Computed values

compound, symmetry, system, theory, remark, result, observed
InGaS2, "P-3m1, no. 164", "two-dimensional structure, 1 ML", CHGNet 0.3.0+D3(BJ) (machine-learned potential), -, cleavage energy 0.37 J m⁻², -
Cs2Ge2Cl3Br3, "Cm, no. 8", -, PBEsol, -, a-axis lattice constant 7.664 angstrom; length of lattice vector b 7.647 angstrom; cell length c 10.90 angstrom, -
rock-salt aluminum arsenide, "Fm-3m, no. 225", "Al-site Si (Si_Al), 1 in every 16 substituted", PBEsol, -, ΔE_sub 0.76 eV, -
γ-P3N5, Imm2, "Si substituting for P (4-fold site), 16.7% Si", r2SCAN, -, a-axis lattice constant 2.637 angstrom; length of lattice vector b 12.93 angstrom; cell length c 4.453 angstrom; mean dopant-site bond length (CN = 4) 1.686 angstrom; relative change in volume per atom 1.928 %, -
Co2AlFe, "P4/mmm, no. 123", -, PET-OMat-S (machine-learned potential), -, G_Hill 98.98 GPa; Hill Young's modulus EH 251.4 GPa; ΔH_mix relative to CoFe (Pm-3m) and CoAl (Pm-3m) 7.745 meV/atom, -
TiNbO4(100), "Cmmm, no. 65", 6.6 Å slab, LDA, -, workfunction 4.87 eV, -
CdZnO2(11-20), "P3m1, no. 156", 6.7 Å slab, PBEsol, -, ionization potential (IP) 5.86 eV, -
HfTi2(110), "C2/m, no. 12", 5.7 Å slab, PBE, doubtful: it includes the strain energy of another functional's geometry, surface energy 1.88 J m⁻², -
ZrMoS4, "P-6m2, no. 187", "neutral S antisite on the Mo site (S_Mo), 24-atom supercell, elemental reference states", PBE+D3(BJ), -, ΔEf 4.72 eV, -
Ru2GeSi, -, "(100) slab, about 10 Å thick, with palladium in place of the outermost germanium", r2SCAN, -, computed energy band gap 0.00 eV, -
MoSeTe, R3m, -, r²SCAN+D3(BJ), -, a-axis lattice constant 3.421 angstrom; cell length c 20.23 angstrom; density 7.352 g/cc; average nearest-neighbor distance ⟨dNN⟩ 2.596 angstrom; mean Mo–neighbor distance (6 nearest neighbors) 2.624 angstrom, -
Sb2PS2, C2/m, -, PBEsol, -, density 5.053 g/cc; average nearest-neighbor distance ⟨dNN⟩ 2.436 angstrom; a-axis lattice constant 10.40 angstrom; length of lattice vector b 3.895 angstrom; cell length c 12.02 angstrom; angle between the a and c axes of the conventional cell 114.0 deg, -
4H-zinc sulfide, "P63mc, no. 186", "Zn-site Au (Au_Zn) (site 1 of 2), 25% Au-doped", PBEsol, -, a-axis lattice constant 3.818 angstrom; cell length c 12.57 angstrom; mean dopant-site bond length (CN = 4) 2.394 angstrom; relative change in volume per atom 3.063 %, -
Ta2NbC3(010), "Immm, no. 71", 9.0 Å slab, PBE+rVV10L, -, average DOS within approximately ±0.2 eV of the Fermi level 0.298 states/eV per atom, -
corundum-type In2O3, R-3c, "(0001) surface, 4.9 Å film", AM05, -, electron affinity 4.22 eV, In2O3 (Ia-3): electron affinity = 4.5 eV
Sn2GeSi, "R3m, no. 160", -, PBEsol, -, a-axis lattice constant 4.249 angstrom; cell length c 21.34 angstrom; density 5.049 g/cc; average nearest-neighbor distance ⟨dNN⟩ 2.579 angstrom; minimum pair distance r_min (H atoms omitted) 2.542 angstrom, -